DFT results

Q: What does HSE06 give for a defect pair of carbon substituting for oxygen and tantalum substituting for hafnium (CO–TaHf) in monoclinic HfO2 (space group P21/c) (charge -2, spin 1/2, on the O site with 4 Hf at a mean 2.20 Å, about C1 symmetry, nucleus: Hf with 7 O at 2.05 to 2.26 Å, 3.43 Å from the atom with the most spin) (remark: hardly checked against measurements for such a metal; the isotropic part lacks core polarization)?
A: The A_iso(¹⁷⁷Hf) is 14.0 MHz and the dipolar ¹⁷⁷Hf hyperfine coupling constant T (A∥ = a_iso + 2T) is 0.26 MHz.